Computed values

crystal, case, functional, remark, result
α-cristobalite SiO₂(101) slab terminated with chlorine at 4.9 atoms/nm², "reaction Cl* + RuO4 → RuO4Cl* (bound by one of its O in the place of that Cl), 1.63 nm² cell, gas at 10 Pa", transition-state theory on ωB97M-V//r²SCAN+rVV10, "r2SCAN+rVV10 missed its lab check on sticking probabilities; its electronic state is in doubt; the product can fall back, so it assumes a further step that takes 1 s", "log₁₀ of the net reaction rate per surface site (s⁻¹) at 150 °C, side reactions ignored -17.9; log₁₀ of the net reaction rate per surface site (s⁻¹) at 250 °C, side reactions ignored -16.8; log₁₀ of the net reaction rate per surface site (s⁻¹) at 350 °C, side reactions ignored -16.0; log₁₀ of the net reaction rate per surface site (s⁻¹) at 450 °C, side reactions ignored -15.5"
clean Ru(0001) surface, "reaction Ru(C6H6)(chd) → Ru(chd)* + C6H6* (Ru(C6H6)(chd) = (benzene)(1,3-cyclohexadiene)ruthenium) at a full inhibitor layer of bis(dimethylamino)dimethylsilane (bound by SiMe2(NMe2)2 → SiC6H17N2* + ½ H2; 1.9 per nm²), 1.57 nm² cell, gas at 10 Pa", transition-state theory on r²SCAN+rVV10, "not checked against measurements; from a constrained structure, not a true saddle; the inhibitors move aside, over an unknown barrier; the top may be a constrained point on the way into the layer; with estimated vibrations", "log₁₀ of the net reaction rate per surface site (s⁻¹) at 150 °C, side reactions ignored -9.7; log₁₀ of the net reaction rate per surface site (s⁻¹) at 250 °C, side reactions ignored -8.3; log₁₀ of the net reaction rate per surface site (s⁻¹) at 350 °C, side reactions ignored -7.3"
pristine (100) surface of TiN, "reaction Ru(EtCp)(NC4H4) → Ru(NC4H4)* + EtCp* (Ru(EtCp)(NC4H4) = (ethylcyclopentadienyl)(pyrrolyl)ruthenium), 1.16 nm² cell, gas at 10 Pa", transition-state theory on optB88-vdW//r²SCAN+rVV10, "r2SCAN+rVV10 missed its lab check on sticking probabilities; a lower, reacted state exists; crowded by its periodic images; the product can fall back, so it assumes a further step that takes 1 s; with estimated vibrations", "log₁₀ of the net reaction rate per surface site (s⁻¹) at 150 °C, side reactions ignored -15.3; log₁₀ of the net reaction rate per surface site (s⁻¹) at 250 °C, side reactions ignored -9.8; log₁₀ of the net reaction rate per surface site (s⁻¹) at 350 °C, side reactions ignored -7.0; log₁₀ of the net reaction rate per surface site (s⁻¹) at 450 °C, side reactions ignored -5.9"
bare W(110), "reaction HfCp(NMe2)3 → Hf(C5H5)(NMe2)2* + NMe2* (HfCp(NMe2)3 = (cyclopentadienyl)tris(dimethylamido)hafnium) at a full inhibitor layer of 1-octanethiol (bound by OctSH → C8H17S* + ½ H2; 6.1 per nm²), less one molecule per cell,, 1.48 nm² cell, gas at 10 Pa", transition-state theory on optB88-vdW//r²SCAN+rVV10, "not checked against measurements; from a constrained structure, not a true saddle; the final products' energy is unknown; the inhibitors move aside, over an unknown barrier; with estimated vibrations", "log₁₀ of the net reaction rate per surface site (s⁻¹) at 150 °C, side reactions ignored -112.0; log₁₀ of the net reaction rate per surface site (s⁻¹) at 250 °C, side reactions ignored -91.9; log₁₀ of the net reaction rate per surface site (s⁻¹) at 350 °C, side reactions ignored -78.3"
clean Cu(111) surface, "reaction Al(iBu)3 → Al(iBu)2* + iBu* (Al(iBu)3 = triisobutylaluminium) at a full inhibitor layer of aniline (bound by aniline → C6H6N* + ½ H2; 5.4 per nm²), less one molecule per cell,, 1.48 nm² cell, gas at 10 Pa", transition-state theory on optB88-vdW//r²SCAN+rVV10, "not checked against measurements; a surface atom is drawn up, over an unknown barrier; from a constrained structure, not a true saddle; the final products' energy is unknown; with estimated vibrations", "log₁₀ of the net reaction rate per surface site (s⁻¹) at 150 °C, side reactions ignored -17.2; log₁₀ of the net reaction rate per surface site (s⁻¹) at 250 °C, side reactions ignored -14.4; log₁₀ of the net reaction rate per surface site (s⁻¹) at 350 °C, side reactions ignored -12.4"
amorphous Si3N4 with 4.3 NH2 and 4.3 NH per nm², "reaction Ru(tmm)(CO)3 → Ru(tmm)(CO)2* + CO (Ru(tmm)(CO)3 = tricarbonyl(trimethylenemethane)ruthenium) at a full inhibitor layer of pinacolborane (bound by HBpin + H* → BC6H12O2* + H2; 1.7 per nm²), 1.16 nm² cell, gas at 10 Pa", transition-state theory on optB88-vdW//r²SCAN+rVV10, "not checked against measurements; a spectator ligand has slipped on or left its metal; from a constrained structure, not a true saddle; its edge-sharing tetrahedra may be unusually reactive; one patch of a glass that a learned potential made; the constraint may raise the top; the slab has a lower form; with estimated vibrations", "log₁₀ of the net reaction rate per surface site (s⁻¹) at 150 °C, side reactions ignored -28.0; log₁₀ of the net reaction rate per surface site (s⁻¹) at 250 °C, side reactions ignored -22.7; log₁₀ of the net reaction rate per surface site (s⁻¹) at 350 °C, side reactions ignored -19.1"
adsorbate-free (010) face of NiSi (Miller indices referred to the Pnma cell with b shortest), "reaction Mo(CO)6 → MoC5O5* + CO*, 1.13 nm² cell, gas at 10 Pa", transition-state theory on optB88-vdW//r²SCAN+rVV10, "r2SCAN+rVV10 missed its lab check on sticking probabilities; the product can fall back, so it assumes a further step that takes 1 s; the slab has a lower form", "log₁₀ of the net reaction rate per surface site (s⁻¹) at 150 °C, side reactions ignored 1.1; log₁₀ of the net reaction rate per surface site (s⁻¹) at 250 °C, side reactions ignored 0.8; log₁₀ of the net reaction rate per surface site (s⁻¹) at 350 °C, side reactions ignored -0.1; log₁₀ of the net reaction rate per surface site (s⁻¹) at 450 °C, side reactions ignored -1.9"
amorphous HfO2 with 6.7 OH per nm², "reaction O-H* + Ge2H6 → O-GeH3* + GeH4, 1.19 nm² cell, gas at 10 Pa", transition-state theory on r²SCAN+rVV10, "this method missed its lab check on sticking probabilities; a higher saddle may lie on the way; an approximate top, which may be no true saddle; one patch of a glass that a learned potential made", "log₁₀ of the net reaction rate per surface site (s⁻¹) at 150 °C, side reactions ignored -6.1; log₁₀ of the net reaction rate per surface site (s⁻¹) at 250 °C, side reactions ignored -5.1; log₁₀ of the net reaction rate per surface site (s⁻¹) at 350 °C, side reactions ignored -4.3; log₁₀ of the net reaction rate per surface site (s⁻¹) at 450 °C, side reactions ignored -3.8"
Si(100)-(2×1) surface with one OH and one H per dimer and all OH groups aligned on one side of the row, "reaction Si-H* + Ru(dmbd)(CO)3 → Si-Ru(CO)3(dmbd·H)* (Ru(dmbd)(CO)3 = tricarbonyl(2,3-dimethylbutadiene)ruthenium), 1.18 nm² cell, gas at 10 Pa", transition-state theory on optB88-vdW//r²SCAN+rVV10, "r2SCAN+rVV10 missed its lab check on sticking probabilities; the product can fall back, so it assumes a further step that takes 1 s; the saddle may be that of another motion; with estimated vibrations", "log₁₀ of the net reaction rate per surface site (s⁻¹) at 150 °C, side reactions ignored -10.4; log₁₀ of the net reaction rate per surface site (s⁻¹) at 250 °C, side reactions ignored -11.4; log₁₀ of the net reaction rate per surface site (s⁻¹) at 350 °C, side reactions ignored -12.0; log₁₀ of the net reaction rate per surface site (s⁻¹) at 450 °C, side reactions ignored -12.4"
amorphous Al₂O₃ surface bearing 7.2 OH groups per nm², "reaction butanal → butanal* (bound by its C and its O, with one of the surface's OH pulled off it and onto the C in the product's settled form), 1.11 nm² cell, gas at 10 Pa", transition-state theory on rev-vdW-DF2//r²SCAN+rVV10, "this method missed its lab check on sticking probabilities; includes a surface proton's move; one patch of a glass that a learned potential made; the product can fall back, so it assumes a further step that takes 1 s; the slab has a lower form", "log₁₀ of the net reaction rate per surface site (s⁻¹) at 150 °C, side reactions ignored -6.9; log₁₀ of the net reaction rate per surface site (s⁻¹) at 250 °C, side reactions ignored -7.7; log₁₀ of the net reaction rate per surface site (s⁻¹) at 350 °C, side reactions ignored -8.8; log₁₀ of the net reaction rate per surface site (s⁻¹) at 450 °C, side reactions ignored -9.7"
a-WO₃ with 4.1 OH/nm² (W native oxide model), "reaction O-H* + Si(nPr)(OMe)3 → O-Si(nPr)(OMe)2* + MeOH (Si(nPr)(OMe)3 = trimethoxy(propyl)silane), 1.46 nm² cell, gas at 10 Pa", transition-state theory on r²SCAN+rVV10, "this method missed its lab check on sticking probabilities; a higher saddle may lie on the way; an approximate top, which may be no true saddle; one patch of a glass that a learned potential made; with estimated vibrations", "log₁₀ of the net reaction rate per surface site (s⁻¹) at 150 °C, side reactions ignored 0.5; log₁₀ of the net reaction rate per surface site (s⁻¹) at 250 °C, side reactions ignored -0.5; log₁₀ of the net reaction rate per surface site (s⁻¹) at 350 °C, side reactions ignored -1.1; log₁₀ of the net reaction rate per surface site (s⁻¹) at 450 °C, side reactions ignored -1.6"
"amorphous MoO3 with 4.1 OH per nm² (a model of molybdenum's native oxide), carrying the product of O-H* + MoO2(acac)2 → O-MoO2(acac)* + Hacac", "reaction MoO2(acac)* + H2 → MoHO(OH)(acac)*, 1.46 nm² cell, gas at 10 Pa", transition-state theory on optB88-vdW//r²SCAN+rVV10, "not checked against measurements; a structure isn't fully relaxed; one patch of a glass that a learned potential made; the precursor's own reaction is doubtful; the product can fall back, so it assumes a further step that takes 1 s; with estimated vibrations", "log₁₀ of the net reaction rate per surface site (s⁻¹) at 150 °C, side reactions ignored -19.3; log₁₀ of the net reaction rate per surface site (s⁻¹) at 250 °C, side reactions ignored -17.5; log₁₀ of the net reaction rate per surface site (s⁻¹) at 350 °C, side reactions ignored -16.4; log₁₀ of the net reaction rate per surface site (s⁻¹) at 450 °C, side reactions ignored -15.5"